## cubic RuAl (ruthenium monoaluminide) [No. 221], brittle cleavage parallel to the (100) crystallographic plane
r²SCAN results
remark: this method missed its lab check; r2SCAN probably overstates the clean faces' magnetism; leaves out plastic flow and lattice trapping
Griffith mode-I fracture toughness (lowest over the crack front's directions): 1.30 MPa m^0.5
Griffith mode-I fracture toughness (highest over the crack front's directions): 1.32 MPa m^0.5